Calculated properties

Sr₂Pd₃AuGe₄ [#21]
functional: r2SCAN
volume per atom: 20 Å³/atom